- a 4-atom Mn cluster on α-cristobalite SiO2(101) with 4.9 single silanols per nm², lowest form found, unreacted with the surface: PBEsol (remark: the same calculation in r2SCAN+rVV10 missed its lab check; rests on an intact structure that is metastable against reacting with the surface; its magnetic state differs between methods) binding energy per atom against isolated adatoms (positive if bound) 1.12 eV, energy to detach one atom as an isolated adatom 2.20 eV, binding energy per atom against free atoms (positive if bound) 1.61 eV, energy to split into adsorbed clusters of 2 and 2 atoms 3.14 eV
- Cu_5 on clean Ti-terminated TiN(111), best structure from the search, no reaction with the substrate: PBEsol (remark: the same calculation in r2SCAN+rVV10 missed its lab check; a larger cell may hold a lower, longer shape; the program warned about an electronic state; the slab's magnetism may be an artefact) binding energy per atom against isolated adatoms (positive if bound) 0.26 eV, energy to detach one atom as an isolated adatom 0.37 eV